Sn3Sb4 (P63/m, No. 176) by DFT (PBE) → atomic volume 40.0 Å³ per atom
MgZrRuIn (F-43m, No. 216) by DFT (PBE) → average DOS within approximately ±0.2 eV of the Fermi level 0.699 states/eV per atom, Fermi velocity averaged over the Fermi surface 3.794 10⁵ m/s
WTiSe2Te2 (P3m1, No. 156) by DFT-LDA → average DOS within approximately ±0.2 eV of the Fermi level 0.401 states/eV per atom
CoCu3 (Pmm2, No. 25) by rSCAN → magnetic moment per atom 0.46 μ_B/atom